Compound; Case; Theory; Remark; Result
reaction Ru(C2H5)Cp(CO)2* → Ru(CH3CH)Cp(CO)2* + H* on Ru(10-11); -; harmonic transition-state theory on r2SCAN+rVV10//rev-vdW-DF2; the same calculation in rev-vdW-DF2 missed its lab check on barriers; "log10 of the forward rate constant in s⁻¹ (200 °C) 10.8; log10 of the forward rate constant in s⁻¹ (300 °C) 11.2; log10 of the forward rate constant in s⁻¹ (400 °C) 11.5; log10 of the backward rate constant in s⁻¹ (300 °C, per site at unit coverages) -3.9; log10 of the reaction probability per collision from the gas (300 °C) 0.0"
MoF* + H* -> Mo* + HF* on molybdenum(111); -; harmonic transition-state theory on r2SCAN+rVV10//rev-vdW-DF2; "the same calculation in rev-vdW-DF2 missed its lab check on barriers; the saddle is only one stage's, and another may be higher; DFT didn't follow the whole path"; "log10 of the forward rate constant in s⁻¹ (200 °C, per site at unit coverages) -10.6; log10 of the forward rate constant in s⁻¹ (300 °C, per site at unit coverages) -6.4; log10 of the forward rate constant in s⁻¹ (400 °C, per site at unit coverages) -3.4; log10 of the backward rate constant in s⁻¹ (300 °C, per site at unit coverages) 11.0"
decomposition of adsorbed RhF to Rh and F adatoms on Rh(111) precovered with 6.0 × 10¹⁴ N atoms/cm²; in-plane cell area 1.01 nm²; harmonic transition-state theory on optB88-vdW//rev-vdW-DF2; "the same calculation in rev-vdW-DF2 missed its lab check on clean surfaces' barriers; the layer has a lower arrangement that the search missed"; "log10 of the forward rate constant in s⁻¹ (200 °C) 4.3; log10 of the forward rate constant in s⁻¹ (300 °C) 5.7; log10 of the forward rate constant in s⁻¹ (400 °C) 6.7; log10 of the backward rate constant in s⁻¹ (300 °C, per site at unit coverages) 9.2"